1. aqueous-phase Ti(OH)3-NH2, before any attack on the bond shown by the dash: ωB97M-V/SMD//B3LYP-D4 Wiberg bond order between the central Ti and the leaving N 0.42, IAO charge on the central Ti atom 1.43 e, leaving-nitrogen IAO charge -0.80 e, energy of the highest occupied molecular orbital -11.092 eV, lowest unoccupied MO energy (orbital may be spatially diffuse) 0.663 eV
2. third transition state in the aqueous cleavage of the Ti-N bond of Ti(OH)3-NHTi(OH)3 (a cluster model of the oxidised surface of a nitride of Ti) by H2PO4⁻, 3 further explicit waters, etchant at 1 mol/L, a path on which the metal first binds the new group; at this point: Ti-N breaks: ωB97M-V/SMD//B3LYP-D4 Wiberg bond order between the central Ti and the leaving N 0.05, IAO charge on the central Ti atom 1.47 e, leaving-nitrogen IAO charge -0.91 e